Computed values

At the r²SCAN on HSE06 geometries level, the B self-interstitial in BN in F$\bar{4}$3m (charge 0, spin 1/2, about C2v symmetry, nucleus: B with 4 N at 1.43 to 1.60 Å, 1.43 Å from the atom with the most spin, mean of 2 alike) shows a ¹¹B quadrupolar coupling constant C$_{Q}$ of 0.73 MHz and a net unpaired spin inside the atomic Voronoi polyhedron of -0.006 electrons. According to r²SCAN on HSE06 geometries, Al on Si's site next to B on Si's site in diamond cubic Si in Fd-3m (charge -1, spin 1/2, about C3v symmetry, nucleus: B with 3 Si at 2.04 Å and 1 Al at 2.28 Å, part of the defect and with the most spin) (remark: probably depends on the cell's size) has a ¹¹B quadrupolar coupling constant C$_{Q}$ of 0.63 MHz and a net unpaired spin inside the atomic Voronoi polyhedron of 0.198 electrons.